DFT results

Zn0.5625Cd0.4375S0.125Se0.875/Zn0.875Mg0.125S0.3125Te0.6875 on a (001) InP substrate / HSE06 + SOC / conduction band offset ΔE_c (positive if lower in the first layer): 0.649 eV / valence band offset ΔE_v (positive if lower in the second layer): -0.629 eV / theoretical bandgap of the first layer: 1.812 eV / theoretical bandgap of the second layer: 1.832 eV